Simulation summary

According to r2SCAN+rVV10, the reaction Hf(NMe2)4 → Hf(NMe2)3* + NMe2* (Hf(NMe2)4 = tetrakis(dimethylamido)hafnium) on (0001)-oriented hexagonal La2O3 with a hydroxyl-terminated surface carrying 10.0 OH sites per nm² (1.20 nm² surface unit cell) (remark: the slab has a lower form; the surface has many forms, and lower ones may exist) has a length of the new Hf-O bond in the product of 2.11 Å and a length of the new N-La bond in the product of 2.59 Å.